DFT results

| Formula | Case | Functional | Remark | Ground-state QTAIM charge of O [e] | O Bader charge (core-hole state, incl. hole charge) [e] |
|---|---|---|---|---|---|
| hydroxylated m-HfO2(-111) surface with terminal OH, bridging OH and H2O coverages of 2.3, 2.3 and 2.3 nm⁻² | surface O atom (bonded to H and 2 Hf; 0.6 Å below the adsorbate-free surface's top heavy atom) beside the adsorbed product of the step O-H* + Zr(NMe2)4 → O-Zr(NMe2)3* + HNMe2, adsorbed at an areal density of 0.76/nm² | r2SCAN on r2SCAN+rVV10 geometries | the product may have lower forms | -1.31 | -0.84 |